DFT results

PbCs2Te2 (C2/c), In_Pb center, 1 of 6 replaced / LAK / net magnetic moment of the simulation cell (spin only): 1 Bohr magnetons / largest atomic spin magnetic moment: 0.184 Bohr magnetons
TiWSi2C4 (P3m1) / rev-vdW-DF2 (remark: doubtful: it includes the strain energy of another functional's geometry) / ΔH_f: -0.01 eV/atom